First-principles data

compound & space group & case & theory & remark & effective mass of electrons [m_0] & experiment \\
\hline
KH & Fm-3m & - & PBE & - & 0.52 & - \\
Al$_{6}$P$_{5}$N & P31m, no. 157 & - & PBEsol & - & 0.38 & - \\
zinc-blende GaP & F-43m & +0.5% biaxial strain in the (001) plane & PBEsol & - & 0.33 & unstrained GaP (zincblende, F-43m): electron mass = 0.35 m_e \\
ordered Sc$_{0.5}$Al$_{0.5}$N & P4/mmm, no. 123 & +2.4% uniaxial strain along [110] & LDA & - & 0.20 & - \\
spinel MgAl$_{2}$Se$_{4}$ & - & - & PBEsol & - & 0.36 & - \\
CuAu-ordered Ga$_{0.5}$Al$_{0.5}$As & P$\bar{4}$m2, no. 115 & +1.6% uniaxial strain along [001] & r²SCAN & - & 0.16 & - \\
ordered In$_{0.5}$Ga$_{0.5}$N & R$\bar{3}$m, no. 166 & - & PBE & - & 0.27 & - \\
In$_{2}$AlN$_{3}$ & P3m1, no. 156 & - & PBEsol & doubtful: the gap is so narrow that the bands may be inverted & 0.06 & - \\
CuAu-ordered Ga$_{0.5}$Al$_{0.5}$N & P$\bar{4}$m2, no. 115 & - & PBEsol & - & 0.25 & - \\
Cs$_{4}$H$_{3}$F & Pm$\bar{3}$m, no. 221 & - & WC & - & 0.43 & - \\
In2S3 & R-3c & - & rSCAN & - & 0.11 & - \\
WZ aluminum arsenide & - & - & LAK & - & 0.33 & AlAs (F-43m): electron mass = 0.71 m_e (density-of-states, X minimum) \\